DD-PBE0 on HSE06 geometries run on monoclinic HfO2 [P21/c], Pd on Hf's site, charge -1, spin 1/2, about C1 symmetry, nucleus: Hf with 7 O at 1.99 to 2.30 Å, 3.92 Å from the atom with the most spin (remark: hardly checked against measurements for such a metal; the isotropic part lacks core polarization) finished: isotropic hyperfine coupling constant of ¹⁷⁷Hf = 9.20 MHz, axial part (A∥ − A_iso)/2 of the ¹⁷⁷Hf hyperfine tensor = 1.14 MHz